Computed values

compound	space group	method	result
Ni4Pt7	P-1	r²SCAN	closest Pt–Pt contact distance 2.62 Å; minimum nickel–platinum bond distance d_min 2.63 Å
Ti2MnNiRh2Al2	P-4m2	r²SCAN	Vzz(Al) -0.63 ×10²¹ V/m²; EFG asymmetry (Al) 0.59; Al NQCC (absolute value) 2.24 MHz; highest Al NQR frequency 0.635 MHz
Ti2ZnGa	Fm-3m	r²SCAN	minimum titanium–gallium bond distance d_min 2.71 Å; minimum titanium–zinc bond distance d_min 2.71 Å
CuMoSbO6	P4_2nm	r²SCAN	paramagnetic Curie–Weiss temperature -341 K